DFT results

Crystal, Symmetry, System, Functional, Remark, Lattice strain perpendicular to the (11-20) planes [%]
GaAlP2, R3m, +3% biaxial strain in the (11-20) plane, DFT-PBE, -, -1.427
trigonal CMoV, "P3m1, No. 156", -1% isotropic strain within the (11-20) plane, DFT-PBE, -, 0.539
hexagonal SnTi6Zn, "P-6m2, No. 187", -1% isotropic strain within the (11-20) plane, DFT-PBEsol, -, 0.991
hexagonal AlCCrNb, "P-6m2, No. 187", +2.4% isotropic strain within the (11-20) plane, DFT-r2SCAN, -, -1.343
δ2-MoN, -, -2.25% isotropic strain within the (11-20) plane, DFT-PBE, -, 1.798
Ti2SiGe, P-6m2, +2% biaxial strain in the (11-20) plane, DFT-PBEsol, -, -3.096
trigonal CoCuSn2, "P-3m1, No. 164", -0.8% isotropic strain within the (11-20) plane, DFT-PBEsol, doubtful, 0.929
hexagonal Y2O2S, P-3m1, -1% biaxial strain in the (11-20) plane, DFT-PBE, -, 0.822
Ti3C2Si, P63/mmc, -0.75% biaxial strain in the (11-20) plane, DFT-PBE, -, 0.411
6H-CSi, -, +1.2% isotropic strain within the (11-20) plane, DFT-PBEsol, -, -0.383
hexagonal C7Mo6W, "P-6m2, No. 187", +1.6% isotropic strain within the (11-20) plane, DFT-r2SCAN, -, -0.869
rhombohedral Ge4SSnTe4, "R3m, No. 160", -1.5% isotropic strain within the (11-20) plane, rev-vdW-DF2, -, 0.736
MgCdSTe, R3m, +1% biaxial strain in the (11-20) plane, DFT-PBE, -, -0.818
hexagonal B2Mo, "P63/mmc, No. 194", +1.5% isotropic strain within the (11-20) plane, DFT-PBEsol, -, -0.803
Hg2Cd2S3Se, P3m1, -1% biaxial strain in the (11-20) plane, DFT-r2SCAN, -, 1.182
trigonal Al2NP, "P3m1, No. 156", -2% isotropic strain within the (11-20) plane, DFT-PBE, -, 1.494
trigonal Ba2S6TiZr, "P-3m1, No. 164", -2.4% isotropic strain within the (11-20) plane, DFT-PBEsol, -, 1.496
rhombohedral Al4C3, "R-3m, No. 166", +1.5% isotropic strain within the (11-20) plane, DFT-PBEsol, -, -0.748
trigonal AsGaInP, "P3m1, No. 156", +0.5% isotropic strain within the (11-20) plane, DFT-PBEsol, -, -0.327
trigonal IrTe2, "P-3m1, No. 164", -0.75% isotropic strain within the (11-20) plane, r²SCAN+D3(BJ), -, 0.609
MoSn3S8, R-3m, -2.4% biaxial strain in the (11-20) plane, DFT-PBE, -, 1.675
trigonal HgSeTeZn, "P3m1, No. 156", -1.5% isotropic strain within the (11-20) plane, DFT-PBEsol, -, 1.560
rhombohedral AlAsGaP, "R3m, No. 160", +1% isotropic strain within the (11-20) plane, DFT-PBEsol, -, -0.573
InAlO3, R32, +1.6% biaxial strain in the (11-20) plane, DFT-PBEsol, -, -1.310
trigonal AlAs2Ga2P, "P3m1, No. 156", +0.75% isotropic strain within the (11-20) plane, DFT-r2SCAN, -, -0.388
hexagonal B2Mn, "P6/mmm, No. 191", -1.2% isotropic strain within the (11-20) plane, DFT-PBE, not the ground state, 0.572
AlN, -, +1.6% isotropic strain within the (11-20) plane, DFT-PBEsol, -, -0.930
hexagonal Co6Ge6Zr, "P6/mmm, No. 191", -1.6% isotropic strain within the (11-20) plane, DFT (LDA), -, 1.160
Mg3S2Se, P-3m1, -1% biaxial strain in the (11-20) plane, DFT (LDA), -, 0.594
hexagonal B2Co3Sc, "P6/mmm, No. 191", -0.75% isotropic strain within the (11-20) plane, DFT-PBE, -, 0.525